Computed values

formula  space group  method  remark  net spin moment [Bohr magnetons per atom]
PdPt$_2$Co  P4/mmm, tetragonal  DFT (r2SCAN)  -  0.77
MoCo5  P-62m  DFT (r2SCAN)  doubtful  1.10
MnCd$_3$Se$_4$  R3m, rhombohedral  HSE12s  not the ground state  0.62
TiTa$_4$C$_2$N$_3$  P3m1, trigonal  hybrid DFT (HSE06)  -  0.04